Computed values

| Formula | Symmetry | Case | Theory | Remark | Formation energy from the elements [eV per atom] |
|---|---|---|---|---|---|
| Pu3Pb | #99 | - | PBEsol | doubtful | -0.34 |
| Ca3PtPd8 | R-3m | - | TM | - | -0.49 |
| Sc4BSb2 | I4/mmm | - | optB88-vdW | - | -0.83 |
| Cs5AuAsP | #166 | R-3m site ordering, fraction of unlike pairs = 0% | PBEsol | - | -0.38 |
| Ti5Co7 | #164 | - | PBEsol | - | -0.35 |
| TiNb2Si3Ge3 | #5 | - | r2SCAN+SOC | - | -0.43 |
| ZrGeO4 | Pmmm | - | SevenNet-0 (machine-learned potential) | - | -2.38 |
| IrSeBr | #59 | - | r2SCAN+D3(BJ) | - | -0.43 |